Computed values

cesium potassium antimonide (Fm-3m, cubic), -1% biaxial strain in the (001) plane; DFT (PBEsol); E_strained − E_unstrained: 0.622 meV per atom; mean biaxial stress (tension positive): -0.239 GPa
BaLaAgS3 (Cmcm, orthorhombic), +1.5% uniaxial strain along [001]; vdW-DF-C09; E_strained − E_unstrained: 1.379 meV per atom; uniaxial normal stress (compression negative): 1.176 GPa
Cd3ZnSeTe3 (R3m), -2.25% biaxial strain in the (10-10) plane; r2SCAN meta-GGA; E_strained − E_unstrained: 7.267 meV per atom; mean biaxial stress (tension positive): -1.631 GPa
MgCdZn3S5 (R3m, rhombohedral), +1% biaxial strain in the (0001) plane; r2SCAN+D4; E_strained − E_unstrained: 1.701 meV per atom; mean biaxial stress (tension positive): 1.281 GPa